Formula, Symmetry, System, Functional, Remark, Result
TaV6N7, "R-3, No. 148", -, MACE-MPA-0 (machine-learned potential), -, elastic constant C44 75.39 GPa; Voigt-Reuss-Hill Poisson ratio ν_VRH 0.360; polycrystalline longitudinal elastic wave velocity v_l 6.356 km s⁻¹; transverse wave speed c_T in a polycrystalline solid 2.971 km s⁻¹; θ_D^el 479.9 K
CuGaHfTiO6, "R3, No. 146", -, SevenNet-l3i5 (machine-learned potential), -, elastic constant C44 19.84 GPa; Voigt-Reuss-Hill Poisson ratio ν_VRH 0.390; polycrystalline longitudinal elastic wave velocity v_l 5.316 km s⁻¹; transverse wave speed c_T in a polycrystalline solid 2.260 km s⁻¹; θ_D^el 342.0 K
ordered Cd0.5Zn0.5Se, "P3m1, No. 156", same cell size and shape as CdZnS2, Stillinger-Weber (force field), -, elastic constant C44 39.76 GPa; Voigt-Reuss-Hill Poisson ratio ν_VRH 0.329; polycrystalline longitudinal elastic wave velocity v_l 4.710 km s⁻¹; transverse wave speed c_T in a polycrystalline solid 2.377 km s⁻¹; θ_D^el 282.5 K
ordered Sc0.5Ga0.5N, "P4/mmm, No. 123", -, GGA-PBE, doubtful, elastic constant C44 149.0 GPa; Voigt-Reuss-Hill Poisson ratio ν_VRH 0.223; polycrystalline longitudinal elastic wave velocity v_l 8.136 km s⁻¹; transverse wave speed c_T in a polycrystalline solid 4.856 km s⁻¹; θ_D^el 724.4 K
HgBa2CoO4, "P4/mmm, No. 123", -, MACE-MPA-0 (machine-learned potential), -, elastic constant C44 16.44 GPa
PbSi11, "P3m1, No. 156", -, GGA-PBEsol, -, elastic constant C44 37.05 GPa
W2MoO9, P-3m1, -, CHGNet 0.3.0 (machine-learned potential), -, elastic constant C44 149.1 GPa; Voigt-Reuss-Hill Poisson ratio ν_VRH 0.298; polycrystalline longitudinal elastic wave velocity v_l 7.255 km s⁻¹; transverse wave speed c_T in a polycrystalline solid 3.888 km s⁻¹; θ_D^el 531.9 K
Be3La2P4, "P-6m2, No. 187", -, PET-OMAD-S (machine-learned potential), -, elastic constant C44 28.24 GPa; Voigt-Reuss-Hill Poisson ratio ν_VRH 0.279; polycrystalline longitudinal elastic wave velocity v_l 5.251 km s⁻¹; transverse wave speed c_T in a polycrystalline solid 2.909 km s⁻¹; θ_D^el 345.8 K
ordered HgSe0.5Te0.5, "P3m1, No. 156", -, SevenNet-0 (machine-learned potential), -, elastic constant C44 6.81 GPa; Voigt-Reuss-Hill Poisson ratio ν_VRH 0.415; polycrystalline longitudinal elastic wave velocity v_l 2.461 km s⁻¹; transverse wave speed c_T in a polycrystalline solid 0.937 km s⁻¹; θ_D^el 97.70 K
LiHg5O3F5, "R3m, No. 160", -, SevenNet-0 (machine-learned potential), -, elastic constant C44 6.70 GPa
PbTiI6, "R3, No. 146", -, PET-OMat-S+D3(BJ) (machine-learned potential), -, elastic constant C44 6.96 GPa; Voigt-Reuss-Hill Poisson ratio ν_VRH 0.263
CoZnTe2, "P3m1, No. 156", -, MACE-MPA-0 (machine-learned potential), -, elastic constant C44 14.51 GPa; Voigt-Reuss-Hill Poisson ratio ν_VRH 0.335; polycrystalline longitudinal elastic wave velocity v_l 3.155 km s⁻¹; transverse wave speed c_T in a polycrystalline solid 1.572 km s⁻¹; θ_D^el 175.5 K